We ran MACE-MPA-0 (machine-learned potential) on HfTiS4 [P21/m, #11] (remark: without LO-TO splitting) and found that its maximum zone-center phonon frequency (no LO-TO splitting) is 322 cm⁻¹.

Experimentally, SiC (P63mc) has an electron mass of 0.4 m_e (4H, per valley with 3 valleys, used for Richardson constant on (0001)). We ran GGA-PBE on 4H-SiC [P63mc] and found that its effective mass of electrons is 0.35 m_e.

We ran PET-OMat-S (machine-learned potential) on Na6SiWO8 [P2, #3] (remark: without LO-TO splitting) and found that its maximum zone-center phonon frequency (no LO-TO splitting) is 822 cm⁻¹.

When NaPF4 [R-3m, #166] is calculated with LDA, the θD from elastic constants is 322.1 K.

We ran HSE06@PBE on InGaSeTe [P3m1, #156] (+5.4% shear strain between [11-20] and [1-100]) and found that its computed lowest direct bandgap is 0.815 eV.

When rocksalt LaP [Fm-3m, #225] (+1.5% biaxial strain in the (001) plane) is calculated with GGA-PBE, the elastic strain energy is 6.564 meV/atom and the mean in-plane stress σ∥ (positive = tensile) is 2.455 GPa.

We ran RPBE on B1 BaSe and found that its effective mass of electrons is 0.42 m_e.

We ran LDA on Li2SrGeS4 [I-42m, #121] (-0.8% biaxial strain in the (001) plane) and found that its static dielectric constant ε0 is 9.

When ScInN2 [R-3m, #166] is calculated with GGA-PBE, the lowest Γ-point phonon frequency excluding acoustic modes (imaginary reported as negative) is 121.0 cm⁻¹.

We ran vdW-DF-cx on Sn2Ge2SSe3 [Pm] (-3% biaxial strain in the (001) plane, other dimensions held) (remark: doubtful: the gap is so narrow that the bands may be crossed or inverted) and found that its computed VBM–CBM gap is 0.1 eV.

When In2GaAlO6 [Cm, #8] (-1.2% biaxial strain in the (100) plane) is calculated with LDA, the effective mass of electrons is 0.23 m_e.

When a sheet of ZrSnSe4 (on the lattice of TiSnSe4) is calculated with GGA-PBE, the computed VBM–CBM gap is 0.0 eV.